compound & space group & theory & net moment [μB/atom] \\
\hline
ScMnAl$_5$ & No. 123 & r²SCAN & 0.00 \\